Calculated properties

orthorhombic lanthanum palladium oxide La4PdO8 in No. 65 was studied in r²SCAN+U+rVV10, where its average volume per atom equals 14.2 A^3/atom.
orthorhombic HoTeI in No. 59 was studied in HSE06 hybrid DFT (remark: 4f levels left out), where its theoretical minimum vertical gap between the valence and conduction bands equals 2.03 eV and its theoretical electronic band gap Eg with SOC included equals 1.76 eV.